First-principles data

Cu2FePt (I-4m2), neutral Fe_Cu center (site 1 of 2), 32-atom cell, from the pure elements by r2SCAN -> defect formation energy 0.18 eV
Pb4Sn2S3Se3 (Pmm2), neutral Pb vacancy (site 2 of 4), 24-atom cell, from the pure elements by r2SCAN -> defect formation energy 1.59 eV
CaIrLa (Pnma), neutral V_La center, 24-atom cell, from the pure elements by rev-vdW-DF2 (remark: doubtful: it includes the strain energy of another functional's geometry) -> defect formation energy 2.50 eV
ordered SnS1.25Te0.75 (Pm), neutral V_Sn center (site 2 of 4), 24-atom cell, from the pure elements by MACE-MPA-0 (machine-learned potential) (remark: doubtful: it includes the strain energy of another functional's geometry) -> defect formation energy 1.72 eV